| crystal | space group | system | method | net magnetic moment [μB/atom] |
|---|---|---|---|---|
| TiCr3Te8 | R-3m, #166 | sheet, 2 monolayers | rev-vdW-DF2 | 0.61 |